r2SCAN meta-GGA gives LaSbO4 (space group P21/c) a hole polaron mass of 9.0 m_e.